Relaxed structures from a DFT study of an ordered monolayer of the carboxylic acid C19H38O2 (R-COOH → RCOO* + H*, R = octadecyl, H* on a surface anion) on bare monoclinic ZrO2(001)

They can include metastable forms, forms that only their symmetry keeps from distorting, and reference structures, such as a clean host or a free molecule. Many lattices were held, and may come from another functional. Learned potentials proposed many of the starting structures, and made any amorphous part.

A slab (38 C, 76 H, 52 O and 24 Zr atoms), relaxed in rev-vdW-DF2 with the first 18 atoms held:
190
Lattice="-10.2553 5.2321 0 -5.1277 -5.2321 0 0 0 54" pbc="T T F"
O -11.315 -1.499 1
O -6.187 -1.498 1
O -11.315 3.734 1
O -14.069 1.067 1.239
O -8.942 1.067 1.239
O -3.814 1.067 1.239
Zr -12.556 -0.231 1.896
Zr -7.429 -0.231 1.896
Zr -2.301 -0.231 1.896
Zr -5.007 -2.806 2.085
Zr -10.134 2.426 2.085
Zr -5.007 2.426 2.085
O -8.705 -1.506 2.686
O -3.577 -1.506 2.686
O -8.705 3.726 2.686
O -6.558 -3.93 2.989
O -11.686 1.302 2.989
O -6.558 1.302 2.989
O -6.29 -1.251 3.623
O -11.406 -1.249 3.592
O -11.415 3.99 3.586
O -4.197 -3.654 3.985
O -9.324 1.581 3.99
O -4.201 1.575 3.992
Zr -7.747 -2.415 4.526
Zr -2.614 -2.41 4.495
Zr -7.738 2.824 4.498
Zr -5.456 -5.005 4.824
Zr -10.551 0.206 4.83
Zr -5.439 0.214 4.845
O -9.006 4.189 5.329
O -3.891 -1.078 5.366
O -8.982 -1.047 5.353
O -7.014 -3.943 5.763
O -12.119 1.299 5.759
O -7 1.303 5.777
O -11.733 -1.36 6.187
O -1.48 -1.358 6.169
O -6.604 -1.362 6.289
O -4.623 -4.189 6.7
O -9.739 0.996 6.704
O -4.612 1.016 6.694
Zr -13.277 -0.238 7.128
Zr -2.999 -0.232 7.148
Zr -8.139 -0.248 7.21
Zr -10.979 2.402 7.486
Zr -5.862 2.393 7.504
Zr -5.793 -2.807 7.607
O -9.403 -1.612 8.006
O -9.417 3.654 7.993
O -4.263 -1.533 8.115
O -7.389 -3.925 8.445
O -12.552 1.307 8.414
O -7.393 1.313 8.455
O -12.181 -1.259 8.81
O -1.847 -1.276 8.777
O -7.04 -1.234 9.036
O -10.221 1.633 9.387
O -5.013 1.569 9.397
O -4.957 -3.639 9.463
Zr -8.499 -2.539 9.857
Zr -3.258 -2.517 9.86
Zr -8.667 2.908 9.91
Zr -11.408 0.156 10.082
Zr -1.14 0.154 10.153
Zr -6.462 0.437 10.255
O -9.56 -0.879 10.732
O -9.802 4.25 10.779
O -4.863 -1.242 10.893
H -8.963 -0.07 10.964
O -8.117 1.227 10.984
O -12.666 1.294 11.035
O -7.451 -3.698 11.061
O -12.1 -1.598 11.42
O -2.235 -1.289 11.369
H -11.866 3.338 11.816
C -5.603 -1.581 11.912
O -6.714 -0.973 12.028
O -5.743 1.816 11.967
C -6.161 2.98 12.211
H -4.751 -3.476 12.411
H -10.516 0.364 12.604
C -5.139 -2.578 12.927
H -3.959 -0.001 13.045
H -3.044 -2.296 13.439
H -6.024 -2.876 13.504
C -10.841 -1.581 13.488
C -10.943 -0.057 13.534
H -11.996 0.271 13.569
H -9.805 -1.908 13.668
H -9.71 2.402 13.664
C -4.023 -2.009 13.849
C -4.059 -0.492 14.029
H -8.038 -3.215 14.106
H -6.319 3.198 14.3
H -5.037 -0.179 14.441
H -1.96 -0.259 14.482
H -9.097 0.153 14.62
C -10.132 0.54 14.682
C -10.084 2.068 14.654
H -4.117 -2.512 14.827
H -13.875 -0.703 14.79
H -11.107 2.482 14.757
C -2.936 0.024 14.926
C -8.119 -3.692 15.103
H -7.004 -1.149 15.173
H -3.988 1.824 15.494
H -8.166 2.218 15.63
H -6.043 -3.439 15.67
H -10.535 0.196 15.654
C -9.185 2.636 15.75
C -9.102 4.161 15.774
H -2.981 -0.468 15.916
H -10.116 4.586 15.908
C -7.045 -3.136 16.034
H -12.836 1.346 15.973
C -7.101 -1.615 16.174
H -6.025 0.951 16.283
H -8.103 -1.322 16.545
H -5.03 -1.328 16.731
H -9.539 2.278 16.737
H -12.3 -0.989 16.75
C -13.311 -0.557 16.883
C -13.205 0.965 16.945
H -7.148 -3.6 17.034
H -3.961 -3.833 17.077
C -6.033 -1.05 17.109
H -11.83 3.367 17.141
C -6.106 0.467 17.277
H -10.131 -2.205 17.393
H -7.104 0.747 17.667
H -4.028 0.737 17.81
H -11.279 1.041 17.929
H -8.546 4.295 17.859
H -6.124 -1.531 18.102
C -12.292 1.469 18.062
C -12.196 2.992 18.117
H -2.955 -1.812 18.243
C -5.024 1.02 18.203
H -0.588 0.178 18.288
C -5.087 2.535 18.384
H -9.118 -0.14 18.525
H -6.082 2.818 18.777
H -8.133 -2.43 18.914
H -12.655 1.085 19.036
H -10.268 3.097 19.091
H -5.107 0.531 19.194
C -11.284 3.514 19.226
C -9.129 -2.155 19.313
C -0.947 -0.192 19.268
H -4.686 -3.003 19.438
H -1.964 0.229 19.397
C -9.197 -0.641 19.51
H -8.162 1.922 19.665
H -10.192 -0.367 19.909
H -7.116 -0.343 20.029
H -14.403 -0.086 20.239
H -11.638 3.135 20.205
H -9.208 -2.655 20.297
C -5.161 -4.895 20.372
C -5.068 -3.37 20.41
C -8.113 -0.095 20.44
H -6.083 -2.941 20.52
H -3.707 -0.959 20.585
H -12.305 -1.249 20.733
C -8.218 1.415 20.65
H -9.22 1.657 21.057
H -6.143 1.736 21.176
H -8.175 -0.608 21.42
H -0.388 -0.033 21.353
H -13.417 1.953 21.431
C -4.176 -2.845 21.535
C -4.076 -1.32 21.565
C -7.145 1.994 21.571
H -5.091 -0.891 21.684
H -2.711 1.125 21.718
C -7.25 3.511 21.732
H -8.256 3.766 22.114
H -10.299 -1.36 22.289
H -4.563 -3.207 22.508
H -2.155 -1.21 22.549
H -7.214 1.513 22.566
C -11.313 -1.131 22.655
C -3.169 -0.783 22.672
H -11.403 -0.035 22.727
C -3.086 0.744 22.683
H -4.078 1.193 22.852
H -2.411 1.111 23.472
H -11.399 -1.542 23.674
H -3.534 -1.145 23.651

A slab (38 C, 76 H, 52 O and 24 Zr atoms), relaxed in rev-vdW-DF2 with the first 18 atoms held:
190
Lattice="-10.2553 5.2321 0 -5.1277 -5.2321 0 0 0 54" pbc="T T F"
O -11.315 -1.499 1
O -6.187 -1.498 1
O -11.315 3.734 1
O -14.069 1.067 1.239
O -8.942 1.067 1.239
O -3.814 1.067 1.239
Zr -12.556 -0.231 1.896
Zr -7.429 -0.231 1.896
Zr -2.301 -0.231 1.896
Zr -5.007 -2.806 2.085
Zr -10.134 2.426 2.085
Zr -5.007 2.426 2.085
O -8.705 -1.506 2.686
O -3.577 -1.506 2.686
O -8.705 3.726 2.686
O -6.558 -3.93 2.989
O -11.686 1.302 2.989
O -6.558 1.302 2.989
O -11.41 -1.259 3.606
O -6.291 -1.245 3.615
O -11.41 3.991 3.589
O -4.204 -3.644 3.995
O -9.314 1.57 3.977
O -4.199 1.576 3.994
Zr -7.745 -2.415 4.516
Zr -2.618 -2.401 4.489
Zr -7.74 2.818 4.514
Zr -5.444 -5.009 4.838
Zr -10.546 0.203 4.824
Zr -5.447 0.223 4.842
O -3.886 -1.054 5.345
O -8.982 4.204 5.325
O -9.006 -1.084 5.376
O -12.112 1.303 5.747
O -7.007 -3.926 5.779
O -6.998 1.3 5.776
O -1.486 -1.347 6.167
O -11.723 -1.363 6.251
O -6.611 -1.358 6.254
O -9.716 1.014 6.65
O -4.637 -4.229 6.729
O -4.624 1.008 6.727
Zr -3.033 -0.27 7.167
Zr -13.26 -0.234 7.162
Zr -8.133 -0.241 7.195
Zr -10.979 2.399 7.433
Zr -5.88 -2.839 7.562
Zr -5.816 2.408 7.575
O -9.398 3.631 7.943
O -4.253 -1.663 8.032
O -9.397 -1.562 8.102
O -12.509 1.329 8.393
O -7.41 -3.981 8.454
O -7.373 1.297 8.452
O -1.872 -1.312 8.803
O -12.171 -1.252 8.951
O -7.014 -1.253 8.959
O -10.078 1.526 9.246
O -5.083 -3.628 9.486
O -4.97 1.57 9.463
Zr -3.336 -2.618 9.816
Zr -8.57 2.775 9.789
Zr -8.573 -2.383 10.023
Zr -1.266 0.19 10.108
Zr -11.251 0.22 10.195
Zr -6.303 0.288 10.243
O -4.473 -1.013 10.713
O -9.642 4.371 10.729
O -9.98 -1.152 10.829
H -14.068 -0.091 10.888
O -13.027 0.941 10.92
O -7.525 1.672 11.031
O -7.653 -3.93 11.094
O -1.874 -1.748 11.378
O -7.379 -1.226 11.538
H -4.06 -0.614 11.509
O -10.715 1.771 11.839
C -11.25 2.869 12.139
C -6.895 -0.846 12.69
O -6.016 0.058 12.67
H -9.391 -1.716 13.049
H -1.118 -0.746 13.538
H -13.317 2.017 13.469
C -10.937 3.476 13.477
H -9.841 3.546 13.581
H -7.108 -2.582 13.841
C -7.415 -1.521 13.924
C -8.951 -1.467 14.028
H -6.29 2.482 14.131
H -9.267 -0.429 14.244
H -5.221 -4.14 14.549
C -2.783 -2.828 14.469
H -11.04 1.568 14.471
H -3.264 -1.833 14.563
C -11.52 2.558 14.564
H -6.923 -1.088 14.808
H -4.013 1.786 14.863
C -9.504 -2.423 15.084
C -5.907 2.782 15.125
H -11.42 -1.429 15.319
H -8.364 1.45 15.26
H -13.172 0.447 15.368
C -13.587 1.461 15.534
C -4.854 -3.843 15.552
H -11.242 2.955 15.554
H -5.266 -2.832 15.739
H -2.175 0.038 15.663
H -6.042 0.81 15.99
H -9.108 -2.161 16.086
C -6.445 1.823 16.188
C -7.971 1.751 16.251
H -10.403 0.372 16.432
H -8.381 2.763 16.446
H -10.097 4.646 16.423
H -13.225 1.776 16.531
C -5.389 -4.809 16.607
C -1.784 0.345 16.654
H -7.327 -3.877 16.837
H -4.207 -1.004 16.777
H -8.063 -0.225 17.131
H -6.054 2.115 17.183
C -8.478 0.783 17.325
C -10.001 0.693 17.411
H -5.008 -4.507 17.601
H -1.877 -1.622 17.553
H -12.413 -0.672 17.565
H -10.42 1.702 17.594
C -2.301 -0.613 17.724
C -3.824 -0.708 17.773
H -6.252 -2.06 17.905
H -4.249 0.296 17.971
H -10.083 -1.272 18.317
H -8.072 1.09 18.31
C -10.504 -0.263 18.494
H -3.913 -2.696 18.622
C -12.029 -0.353 18.553
H -1.921 -0.296 18.714
H -12.449 0.658 18.727
H -9.332 3.525 18.693
C -4.329 -1.689 18.828
C -5.852 -1.773 18.898
H -8.29 -3.08 19.038
H -6.265 -0.767 19.108
H -10.114 0.058 19.48
H -7.006 2.914 19.451
C -12.549 -1.307 19.627
H -5.956 -3.767 19.735
C -8.947 3.842 19.682
H -3.933 -1.399 19.819
H -11.377 2.451 19.85
H -14.492 -0.378 19.857
C -7.88 -2.819 20.034
C -6.357 -2.757 19.952
H -5.216 1.164 20.149
H -8.274 -1.81 20.265
H -12.163 -0.992 20.617
H -9.041 1.878 20.578
H -2.908 0.406 20.833
C -10.984 2.791 20.827
C -9.461 2.887 20.758
H -5.946 -2.477 20.941
H -13.389 1.416 21.016
H -11.411 3.801 20.99
C -4.804 1.406 21.149
C -3.279 1.422 21.071
H -7.269 0.155 21.198
H -5.165 2.427 21.384
H -9.07 3.204 21.744
H -11.04 0.846 21.771
C -11.476 1.853 21.929
H -4.988 -0.593 21.957
C -12.998 1.739 22
H -7.99 -3.561 22.066
H -5.171 -4.889 22.167
H -3.177 -2.49 22.184
C -6.893 0.405 22.209
C -5.364 0.425 22.177
H -7.262 1.424 22.425
H -13.054 -0.227 22.892
H -11.087 2.202 22.906
H -7.118 -1.603 23.031
C -4.758 -4.564 23.137
C -13.49 0.773 23.079
H -8.57 -0.588 23.205
C -7.468 -0.577 23.228
H -4.977 0.682 23.182
H -5.212 -3.589 23.378
H -10.217 5.179 23.901
H -13.1 1.096 24.062
H -7.157 -0.312 24.252

A slab (48 O and 24 Zr atoms), relaxed in rev-vdW-DF2 with the first 18 atoms held:
72
Lattice="-10.2553 5.2321 0 -5.1277 -5.2321 0 0 0 54" pbc="T T F"
O -11.315 -1.499 1
O -6.187 -1.498 1
O -11.315 3.734 1
O -14.069 1.067 1.239
O -8.942 1.067 1.239
O -3.814 1.067 1.239
Zr -12.556 -0.231 1.896
Zr -7.429 -0.231 1.896
Zr -2.301 -0.231 1.896
Zr -5.007 -2.806 2.085
Zr -10.134 2.426 2.085
Zr -5.007 2.426 2.085
O -8.705 -1.506 2.686
O -3.577 -1.506 2.686
O -8.705 3.726 2.686
O -6.558 -3.93 2.989
O -11.686 1.302 2.989
O -6.558 1.302 2.989
O -11.411 -1.256 3.596
O -6.291 -1.25 3.643
O -11.413 3.996 3.577
O -4.207 -3.646 3.989
O -9.309 1.567 3.968
O -4.198 1.562 4.003
Zr -7.729 -2.443 4.537
Zr -2.623 -2.397 4.485
Zr -7.74 2.818 4.495
Zr -5.46 -5.004 4.835
Zr -10.551 0.215 4.803
Zr -5.427 0.207 4.868
O -8.994 4.197 5.319
O -9.011 -1.095 5.357
O -3.893 -1.077 5.389
O -12.109 1.302 5.718
O -7.027 -3.969 5.786
O -6.995 1.299 5.773
O -1.474 -1.353 6.128
O -11.727 -1.364 6.216
O -6.628 -1.402 6.331
O -9.71 1.012 6.639
O -4.617 -4.183 6.719
O -4.626 1.015 6.757
Zr -13.251 -0.204 7.119
Zr -8.178 -0.29 7.153
Zr -2.993 -0.276 7.2
Zr -10.952 2.445 7.427
Zr -5.874 2.403 7.511
Zr -5.798 -2.862 7.721
O -9.391 3.714 7.965
O -4.263 -1.572 8.141
O -9.49 -1.542 8.078
O -12.424 1.267 8.344
O -7.439 1.288 8.393
O -7.459 -3.976 8.529
O -1.764 -1.355 8.71
O -12.178 -1.304 8.96
O -7.071 -1.234 9.108
O -10.059 1.65 9.306
O -5.088 1.536 9.523
O -5.037 -3.6 9.556
Zr -3.195 -2.681 9.845
Zr -8.82 3.117 9.926
Zr -8.595 -2.46 9.963
Zr -11.11 0.117 10.02
Zr -6.667 0.547 10.095
Zr -1.458 0.122 10.3
O -9.589 -0.954 10.844
O -10.045 4.301 10.851
O -2.984 -1.082 10.962
O -12.464 1.114 10.981
O -7.727 1.82 11.083
O -7.488 -3.503 11.182
